First-principles data

We ran DD-PBE0 on HSE06 geometries on a pair made of an interstitial H atom and an O vacancy in A-La<sub>2</sub>O<sub>3</sub> (charge -2, spin 3/2, on the O site with 4 La at a mean 2.39 Å, about C3v symmetry, nucleus: La with 6 O at 2.41 to 2.78 Å, with the most spin) (remark: hardly checked against measurements for such a metal; the ground state is unsure; the orbital term is left out, and may be large; the isotropic part lacks core polarization) and found that its isotropic hyperfine constant a<sub>iso</sub> of ¹³⁹La is 169 MHz and its anisotropic ¹³⁹La hyperfine coupling constant b (A∥ = a + 2b) is 4.51 MHz.